Calculated properties

| formula | system | functional | remark | zinc-67 quadrupolar coupling C_Q [MHz] |
|---|---|---|---|---|
| amorphous InGaZnO4 (cooled at 270 K/ps) | Zn atom (bonded to 4 O at 1.91 to 2.07 Å), defect-free, quenched sample 2 | HSE06 on r2SCAN geometries | such values missed their lab check; a learned potential made the glass; the sign means little, as η is near 1 | -24.1 |